Computed values

At the PBEsol on HSE06 geometries level, the N–N complex (NO–NO) in anatase (TiO2) (-1 charge state, S = 1/2, symmetry close to C1) (remark: this charge is never the stable one) shows a net spin on all the N atoms of 0.77 electrons, a net spin on all the O atoms of 0.22 electrons and a net spin on all the Ti atoms of 0.01 electrons.